First-principles data

* gaseous MnBr, name: manganese monobromide: binary-encounter-Bethe (BEB) theory on G0W0 levels//ωB97X-D3(BJ) (remark: not checked against measurements) total electron impact ionisation cross-section at 50 eV 8.49 Å², total electron impact ionisation cross-section at 70 eV 8.54 Å², total electron impact ionisation cross-section at 100 eV 8.07 Å², total electron impact ionisation cross-section at 200 eV 6.31 Å², total electron impact ionisation cross-section at 500 eV 3.75 Å², total electron impact ionisation cross-section at 1000 eV 2.31 Å²
* gaseous Ni(PF3), name: (trifluorophosphine)nickel: binary-encounter-Bethe (BEB) theory on G0W0 levels//ωB97X-D3(BJ) (remark: not checked against measurements) total electron impact ionisation cross-section at 50 eV 9.69 Å², total electron impact ionisation cross-section at 70 eV 11.0 Å², total electron impact ionisation cross-section at 100 eV 11.6 Å², total electron impact ionisation cross-section at 200 eV 10.7 Å², total electron impact ionisation cross-section at 500 eV 7.36 Å², total electron impact ionisation cross-section at 1000 eV 4.79 Å²
* gaseous iPr, name: isopropyl radical: binary-encounter-Bethe (BEB) theory on G0W0 levels//ωB97X-D3(BJ) (remark: not checked against measurements) total electron impact ionisation cross-section at 50 eV 8.60 Å², total electron impact ionisation cross-section at 70 eV 9.06 Å², total electron impact ionisation cross-section at 100 eV 8.75 Å², total electron impact ionisation cross-section at 200 eV 6.84 Å², total electron impact ionisation cross-section at 500 eV 3.96 Å², total electron impact ionisation cross-section at 1000 eV 2.39 Å²
* gaseous YCp3, name: tris(cyclopentadienyl)yttrium: binary-encounter-Bethe (BEB) theory on G0W0 levels//ωB97X-D3(BJ) (remark: not checked against measurements) total electron impact ionisation cross-section at 50 eV 40.3 Å², total electron impact ionisation cross-section at 70 eV 41.9 Å², total electron impact ionisation cross-section at 100 eV 40.3 Å², total electron impact ionisation cross-section at 200 eV 31.4 Å², total electron impact ionisation cross-section at 500 eV 18.2 Å², total electron impact ionisation cross-section at 1000 eV 11.0 Å²
* gaseous Te(NH2)(OtBu), name: amido(tert-butoxo)tellurium: binary-encounter-Bethe (BEB) theory on Hartree-Fock orbitals with an ωB97M-V threshold (remark: not checked against measurements) total electron impact ionisation cross-section at 50 eV 17.9 Å², total electron impact ionisation cross-section at 70 eV 18.9 Å², total electron impact ionisation cross-section at 100 eV 18.4 Å², total electron impact ionisation cross-section at 200 eV 14.6 Å², total electron impact ionisation cross-section at 500 eV 8.53 Å², total electron impact ionisation cross-section at 1000 eV 5.16 Å²
* gaseous MoCl(PMe3)2, name: chlorobis(trimethylphosphine)molybdenum: binary-encounter-Bethe (BEB) theory on G0W0 levels//ωB97X-D3(BJ) (remark: not checked against measurements) total electron impact ionisation cross-section at 50 eV 39.1 Å², total electron impact ionisation cross-section at 70 eV 39.9 Å², total electron impact ionisation cross-section at 100 eV 37.8 Å², total electron impact ionisation cross-section at 200 eV 28.8 Å², total electron impact ionisation cross-section at 500 eV 16.4 Å², total electron impact ionisation cross-section at 1000 eV 9.81 Å²
* gaseous Rh(EtCp)(C2H4)2, name: (ethylcyclopentadienyl)bis(ethylene)rhodium: binary-encounter-Bethe (BEB) theory on G0W0 levels//ωB97X-D3(BJ) (remark: not checked against measurements) total electron impact ionisation cross-section at 50 eV 36.2 Å², total electron impact ionisation cross-section at 70 eV 37.8 Å², total electron impact ionisation cross-section at 100 eV 36.4 Å², total electron impact ionisation cross-section at 200 eV 28.7 Å², total electron impact ionisation cross-section at 500 eV 16.8 Å², total electron impact ionisation cross-section at 1000 eV 10.1 Å²
* gaseous Hf(MeCp)(NMe2)2, name: bis(dimethylamido)(methylcyclopentadienyl)hafnium: binary-encounter-Bethe (BEB) theory on G0W0 levels//ωB97X-D3(BJ) (remark: not checked against measurements) total electron impact ionisation cross-section at 50 eV 37.5 Å², total electron impact ionisation cross-section at 70 eV 39.0 Å², total electron impact ionisation cross-section at 100 eV 37.5 Å², total electron impact ionisation cross-section at 200 eV 29.3 Å², total electron impact ionisation cross-section at 500 eV 17.0 Å², total electron impact ionisation cross-section at 1000 eV 10.2 Å²
* gaseous W(CO)3(N2), name: tricarbonyl(dinitrogen)tungsten: binary-encounter-Bethe (BEB) theory on G0W0 levels//ωB97X-D3(BJ) (remark: not checked against measurements) total electron impact ionisation cross-section at 50 eV 17.7 Å², total electron impact ionisation cross-section at 70 eV 19.0 Å², total electron impact ionisation cross-section at 100 eV 18.9 Å², total electron impact ionisation cross-section at 200 eV 15.6 Å², total electron impact ionisation cross-section at 500 eV 9.48 Å², total electron impact ionisation cross-section at 1000 eV 5.83 Å²
* gaseous Ru(C6H6)(cod), name: (benzene)(1,5-cyclooctadiene)ruthenium: binary-encounter-Bethe (BEB) theory on G0W0 levels//ωB97X-D3(BJ) (remark: not checked against measurements) total electron impact ionisation cross-section at 50 eV 44.5 Å², total electron impact ionisation cross-section at 70 eV 46.1 Å², total electron impact ionisation cross-section at 100 eV 44.3 Å², total electron impact ionisation cross-section at 200 eV 34.6 Å², total electron impact ionisation cross-section at 500 eV 20.1 Å², total electron impact ionisation cross-section at 1000 eV 12.1 Å²
* gaseous Rh(acac)(CO), name: (acetylacetonato)(carbonyl)rhodium: binary-encounter-Bethe (BEB) theory on G0W0 levels//ωB97X-D3(BJ) (remark: not checked against measurements) total electron impact ionisation cross-section at 50 eV 24.3 Å², total electron impact ionisation cross-section at 70 eV 26.1 Å², total electron impact ionisation cross-section at 100 eV 25.8 Å², total electron impact ionisation cross-section at 200 eV 21.2 Å², total electron impact ionisation cross-section at 500 eV 12.8 Å², total electron impact ionisation cross-section at 1000 eV 7.84 Å²
* gaseous Mo(iPrCp)2, name: bis(isopropylcyclopentadienyl)molybdenum: binary-encounter-Bethe (BEB) theory on G0W0 levels//ωB97X-D3(BJ) (remark: not checked against measurements) total electron impact ionisation cross-section at 50 eV 48.4 Å², total electron impact ionisation cross-section at 70 eV 50.3 Å², total electron impact ionisation cross-section at 100 eV 48.3 Å², total electron impact ionisation cross-section at 200 eV 37.6 Å², total electron impact ionisation cross-section at 500 eV 21.8 Å², total electron impact ionisation cross-section at 1000 eV 13.1 Å²
* gaseous GeBr, name: bromogermylidyne radical: binary-encounter-Bethe (BEB) theory on G0W0 levels//ωB97X-D3(BJ) (remark: not checked against measurements) total electron impact ionisation cross-section at 50 eV 8.78 Å², total electron impact ionisation cross-section at 70 eV 8.55 Å², total electron impact ionisation cross-section at 100 eV 7.74 Å², total electron impact ionisation cross-section at 200 eV 5.55 Å², total electron impact ionisation cross-section at 500 eV 3.01 Å², total electron impact ionisation cross-section at 1000 eV 1.77 Å²
* gaseous MnCp(CO)(PH3), name: carbonyl(cyclopentadienyl)(phosphine)manganese: binary-encounter-Bethe (BEB) theory on Hartree-Fock orbitals with an ωB97M-V threshold (remark: not checked against measurements; a ground state's spin is unsure) total electron impact ionisation cross-section at 50 eV 19.5 Å², total electron impact ionisation cross-section at 70 eV 20.9 Å², total electron impact ionisation cross-section at 100 eV 20.7 Å², total electron impact ionisation cross-section at 200 eV 16.9 Å², total electron impact ionisation cross-section at 500 eV 10.2 Å², total electron impact ionisation cross-section at 1000 eV 6.27 Å²
* gaseous V(NH2)4, name: tetraamidovanadium: binary-encounter-Bethe (BEB) theory on G0W0 levels//ωB97X-D3(BJ) (remark: not checked against measurements) total electron impact ionisation cross-section at 50 eV 15.5 Å², total electron impact ionisation cross-section at 70 eV 16.4 Å², total electron impact ionisation cross-section at 100 eV 16.2 Å², total electron impact ionisation cross-section at 200 eV 13.1 Å², total electron impact ionisation cross-section at 500 eV 7.86 Å², total electron impact ionisation cross-section at 1000 eV 4.80 Å²
* gaseous SiH2(SMe2), name: (dimethyl sulfide)dihydridosilicon: binary-encounter-Bethe (BEB) theory on G0W0 levels//ωB97X-D3(BJ) (remark: not checked against measurements) total electron impact ionisation cross-section at 50 eV 15.1 Å², total electron impact ionisation cross-section at 70 eV 15.2 Å², total electron impact ionisation cross-section at 100 eV 14.2 Å², total electron impact ionisation cross-section at 200 eV 10.6 Å², total electron impact ionisation cross-section at 500 eV 5.95 Å², total electron impact ionisation cross-section at 1000 eV 3.54 Å²
* gaseous Mg(iPr-amd)2, name: bis(N,N'-diisopropylacetamidinato)magnesium: binary-encounter-Bethe (BEB) theory on G0W0 levels//ωB97X-D3(BJ) (remark: not checked against measurements) total electron impact ionisation cross-section at 50 eV 55.7 Å², total electron impact ionisation cross-section at 70 eV 58.6 Å², total electron impact ionisation cross-section at 100 eV 56.7 Å², total electron impact ionisation cross-section at 200 eV 44.6 Å², total electron impact ionisation cross-section at 500 eV 25.9 Å², total electron impact ionisation cross-section at 1000 eV 15.7 Å²
* gaseous Si(NMe2)2(OMe), name: bis(dimethylamido)(methoxo)silicon: binary-encounter-Bethe (BEB) theory on G0W0 levels//ωB97X-D3(BJ) (remark: not checked against measurements) total electron impact ionisation cross-section at 50 eV 24.1 Å², total electron impact ionisation cross-section at 70 eV 25.5 Å², total electron impact ionisation cross-section at 100 eV 24.8 Å², total electron impact ionisation cross-section at 200 eV 19.7 Å², total electron impact ionisation cross-section at 500 eV 11.5 Å², total electron impact ionisation cross-section at 1000 eV 6.97 Å²
* gaseous SiH(NH2)2, name: diamidohydridosilicon: binary-encounter-Bethe (BEB) theory on G0W0 levels//ωB97X-D3(BJ) (remark: not checked against measurements) total electron impact ionisation cross-section at 50 eV 9.34 Å², total electron impact ionisation cross-section at 70 eV 9.68 Å², total electron impact ionisation cross-section at 100 eV 9.27 Å², total electron impact ionisation cross-section at 200 eV 7.21 Å², total electron impact ionisation cross-section at 500 eV 4.16 Å², total electron impact ionisation cross-section at 1000 eV 2.50 Å²
* gaseous AlMe2(AsH3), name: (arsine)dimethylaluminium: binary-encounter-Bethe (BEB) theory on G0W0 levels//ωB97X-D3(BJ) (remark: not checked against measurements) total electron impact ionisation cross-section at 50 eV 16.2 Å², total electron impact ionisation cross-section at 70 eV 16.2 Å², total electron impact ionisation cross-section at 100 eV 15.0 Å², total electron impact ionisation cross-section at 200 eV 11.1 Å², total electron impact ionisation cross-section at 500 eV 6.20 Å², total electron impact ionisation cross-section at 1000 eV 3.67 Å²
* gaseous GaMe(OMe), name: methoxo(methyl)gallium: binary-encounter-Bethe (BEB) theory on G0W0 levels//ωB97X-D3(BJ) (remark: not checked against measurements) total electron impact ionisation cross-section at 50 eV 10.8 Å², total electron impact ionisation cross-section at 70 eV 11.6 Å², total electron impact ionisation cross-section at 100 eV 11.4 Å², total electron impact ionisation cross-section at 200 eV 9.32 Å², total electron impact ionisation cross-section at 500 eV 5.76 Å², total electron impact ionisation cross-section at 1000 eV 3.61 Å²
* gaseous Au(C2H4), name: (ethylene)gold: binary-encounter-Bethe (BEB) theory on G0W0 levels//ωB97X-D3(BJ) (remark: not checked against measurements) total electron impact ionisation cross-section at 50 eV 12.8 Å², total electron impact ionisation cross-section at 70 eV 13.3 Å², total electron impact ionisation cross-section at 100 eV 12.9 Å², total electron impact ionisation cross-section at 200 eV 10.3 Å², total electron impact ionisation cross-section at 500 eV 6.08 Å², total electron impact ionisation cross-section at 1000 eV 3.70 Å²
* gaseous WF2, name: tungsten difluoride: binary-encounter-Bethe (BEB) theory on G0W0 levels//ωB97X-D3(BJ) (remark: not checked against measurements; a ground state's spin is unsure) total electron impact ionisation cross-section at 50 eV 7.16 Å², total electron impact ionisation cross-section at 70 eV 7.68 Å², total electron impact ionisation cross-section at 100 eV 7.67 Å², total electron impact ionisation cross-section at 200 eV 6.46 Å², total electron impact ionisation cross-section at 500 eV 4.03 Å², total electron impact ionisation cross-section at 1000 eV 2.51 Å²
* gaseous Co(CO), name: carbonylcobalt: binary-encounter-Bethe (BEB) theory on G0W0 levels//ωB97X-D3(BJ) (remark: not checked against measurements; spin-contaminated) total electron impact ionisation cross-section at 50 eV 7.16 Å², total electron impact ionisation cross-section at 70 eV 7.84 Å², total electron impact ionisation cross-section at 100 eV 8.08 Å², total electron impact ionisation cross-section at 200 eV 7.26 Å², total electron impact ionisation cross-section at 500 eV 4.86 Å², total electron impact ionisation cross-section at 1000 eV 3.13 Å²
* gaseous In(allyl)2, name: bis(allyl)indium: binary-encounter-Bethe (BEB) theory on G0W0 levels//ωB97X-D3(BJ) (remark: not checked against measurements) total electron impact ionisation cross-section at 50 eV 21.0 Å², total electron impact ionisation cross-section at 70 eV 21.8 Å², total electron impact ionisation cross-section at 100 eV 21.0 Å², total electron impact ionisation cross-section at 200 eV 16.5 Å², total electron impact ionisation cross-section at 500 eV 9.73 Å², total electron impact ionisation cross-section at 1000 eV 5.92 Å²
* gaseous Mo(C4H6)(CO)4, name: (butadiene)tetracarbonylmolybdenum: binary-encounter-Bethe (BEB) theory on G0W0 levels//ωB97X-D3(BJ) (remark: not checked against measurements) total electron impact ionisation cross-section at 50 eV 26.6 Å², total electron impact ionisation cross-section at 70 eV 28.6 Å², total electron impact ionisation cross-section at 100 eV 28.3 Å², total electron impact ionisation cross-section at 200 eV 23.1 Å², total electron impact ionisation cross-section at 500 eV 13.9 Å², total electron impact ionisation cross-section at 1000 eV 8.50 Å²